| compound | symmetry | system | functional | remark | result |
|---|---|---|---|---|---|
| HfZrCN | R3m | (11-20) surface, 8.1 Å film | GGA-PBE | - | density of states within about 0.2 eV of the Fermi level 0.255 states/eV per atom |
| (110) β-AlCo surface | - | 3.9-Å-thick slab | GGA-PBE | - | density of states within about 0.2 eV of the Fermi level 1.444 states/eV per atom |
| CrSb2 | Pnnm | (010) surface, 13.5 Å film | DFT-LDA | - | density of states within about 0.2 eV of the Fermi level 0.814 states/eV per atom; spin polarisation near the Fermi level 6.19 %; largest spin moment on one atom 3.352 μB |
| TaNbC2 | R-3m | (11-20) surface, 7.9 Å film | r²SCAN | - | density of states within about 0.2 eV of the Fermi level 0.422 states/eV per atom |
| titanium germanide (TiGe2) | Immm, No. 71 | (010) surface plane, 5.3-Å-thick slab | GGA-PBEsol | - | density of states within about 0.2 eV of the Fermi level 0.741 states/eV per atom |
| Sr3Hg2 intermetallic | P4/mbm, No. 127 | (100) surface plane, 13.7-Å-thick slab | r2SCAN+SOC | doubtful | density of states within about 0.2 eV of the Fermi level 0.753 states/eV per atom |
| Hf4Se4Te3S | P3m1, No. 156 | freestanding sheet, 2 layers thick | optB88-vdW | doubtful | density of states within about 0.2 eV of the Fermi level 0.123 states/eV per atom |
| (111) AuCu3-type Sn3Y surface | - | 13.4-Å-thick slab | PW91 | doubtful | density of states within about 0.2 eV of the Fermi level 0.548 states/eV per atom |
| (11-20) anti-NiAs-type NbN surface | - | 10.4-Å-thick slab | GGA-PBEsol | - | density of states within about 0.2 eV of the Fermi level 0.413 states/eV per atom |
| Mo | - | (110)-oriented film, roughly 9 angstroms thick | GGA-PBEsol | - | density of states within about 0.2 eV of the Fermi level 0.968 states/eV per atom |
| zirconium carbide (ZrC) | - | (001)-oriented film, roughly 9 angstroms thick | revPBE | - | density of states within about 0.2 eV of the Fermi level 0.158 states/eV per atom |
| TiAl2 | Cmmm | (100) surface, 3.9 Å film | GGA-PBEsol | - | density of states within about 0.2 eV of the Fermi level 0.791 states/eV per atom |
| PdAs2 | Pa-3 | (001) surface, 9.0 Å film | optB88-vdW | - | density of states within about 0.2 eV of the Fermi level 0.507 states/eV per atom |
| (001) face-centered cubic Tc surface | - | 3.9-Å-thick slab | GGA-PBE | - | density of states within about 0.2 eV of the Fermi level 1.277 states/eV per atom |
| (111) L12 Rh3Hf surface | - | 11.2-Å-thick slab | rev-vdW-DF2 | - | density of states within about 0.2 eV of the Fermi level 1.045 states/eV per atom |
| Ni2TlS2 | I4/mmm | - | r²SCAN | - | density of states within about 0.2 eV of the Fermi level 0.883 states/eV per atom |
| Ni2Cu3 | C2/m | (100) surface, 7.2 Å film | GGA-PBEsol | doubtful | density of states within about 0.2 eV of the Fermi level 1.043 states/eV per atom |
| MoGeSi | I4mm | - | GGA-PBE | - | density of states within about 0.2 eV of the Fermi level 0.136 states/eV per atom; shear modulus (Hill average) 148.9 GPa; Young's modulus (Hill average) 350.4 GPa; elastic constant C11 337.8 GPa; elastic constant C12 111.4 GPa; elastic constant C13 85.39 GPa |
| NiSi2 | Fm-3m | - | DFT-LDA | - | density of states within about 0.2 eV of the Fermi level 0.296 states/eV per atom; mean Fermi velocity 6.829 10⁵ m/s |
| L12 Ir3Ta | Pm-3m, No. 221 | - | r²SCAN | - | density of states within about 0.2 eV of the Fermi level 0.321 states/eV per atom; mean Fermi velocity 6.429 10⁵ m/s |
| TiPdSi2 | Pmn21 | - | WC | - | density of states within about 0.2 eV of the Fermi level 0.418 states/eV per atom |
| CoNiAl2 intermetallic | P4/mmm, No. 123 | - | r²SCAN | - | density of states within about 0.2 eV of the Fermi level 0.525 states/eV per atom; mean Fermi velocity 3.958 10⁵ m/s |
| HfWCo intermetallic | Fmmm, No. 69 | - | GGA-PBEsol | - | density of states within about 0.2 eV of the Fermi level 0.791 states/eV per atom |
| actinium hydride (AcH2) | Fm-3m, No. 225 | (111) surface plane, 6.7-Å-thick slab | DFT-LDA | doubtful | density of states within about 0.2 eV of the Fermi level 0.567 states/eV per atom |
| zirconium nickel silicide (ZrNiSi2) | Pmn21, No. 31 | - | GGA-PBE | - | density of states within about 0.2 eV of the Fermi level 0.282 states/eV per atom |
| C40 NbSi2 | P6222 | (0001) surface, 8.8 Å film | r²SCAN | - | density of states within about 0.2 eV of the Fermi level 0.737 states/eV per atom |
| Ni3Sn intermetallic | Pmmn, No. 59 | (100) surface plane, 10.5-Å-thick slab | GGA-PBE | doubtful | density of states within about 0.2 eV of the Fermi level 0.953 states/eV per atom |
| Ni2GaSb | Pmn21 | (100) surface, 5.5 Å film | GGA-PBEsol | - | density of states within about 0.2 eV of the Fermi level 0.653 states/eV per atom |
| tantalum niobium carbide (Ta2NbC3) | I4/mmm, No. 139 | (001) surface plane, 6.7-Å-thick slab | GGA-PBEsol | - | density of states within about 0.2 eV of the Fermi level 0.385 states/eV per atom |
| TiCr2Si6 | C222 | (001) surface, 12.7 Å film | DFT-LDA | doubtful | density of states within about 0.2 eV of the Fermi level 0.601 states/eV per atom |
| (110) NbTiCN surface | P4/mmm, No. 123 | 8.8-Å-thick slab | WC | - | density of states within about 0.2 eV of the Fermi level 0.399 states/eV per atom |
| tantalum tin selenide (Ta2SnSe6) | C2/m, No. 12 | - | DFT-LDA | - | density of states within about 0.2 eV of the Fermi level 0.339 states/eV per atom |